Simulation summary

Within DFT-PBEsol, Fr2K6Te3Se [Fmm2] is found to have a bulk modulus B$_0$ of 14 GPa.
MgLiCuSnS$_4$ [I$\bar{4}$] (+1% biaxial strain parallel to (001)) was studied in DFT-r2SCAN, where its V/N equals 21.4 Å³/atom.
Within DFT-r2SCAN, Hf2ZrIr6Pt3 [C2/m] is found to have a D(E) averaged from about 0.4 eV below to about 0.4 eV above E$_F$ of 0.472 states/eV per atom.
GeSiC [Imm2] (+1.5% uniaxial strain along [100]) was studied in GFN1-xTB (tight binding), where its strain-induced change in total energy equals 1.885 meV/atom and its stress along the uniaxial loading direction (positive for tension) equals 2.827 GPa.
SrAg$_3$Ga$_2$ [P6/mmm] was studied in PET-OMAD-S (machine-learned potential), where its G$_H$ equals 27.11 GPa, its isotropic Young's modulus in the Voigt–Reuss–Hill (VRH) scheme equals 71.62 GPa, its elastic stiffness coefficient c$_{11}$ equals 94.34 GPa, its elastic stiffness coefficient c$_{12}$ equals 43.65 GPa, its elastic stiffness coefficient c$_{13}$ equals 52.36 GPa and its elastic stiffness coefficient c$_{33}$ equals 122.7 GPa.
Tl2MgSiS4 [I-42m] was studied in DFT-r2SCAN, where its orientationally averaged effective hole mass (harmonic average) equals 0.720 mₑ.
Ti$_2$AlN [P6$_3$/mmc] (+0.5% biaxial strain parallel to (0001)) was studied in MS-B86bl, where its V/N equals 13.3 Å³/atom.
Mg3ZnTe4 [P-43m] (+4.5% biaxial strain in the (111) plane) was studied in AM05, where its ε$_s$ equals 9.5.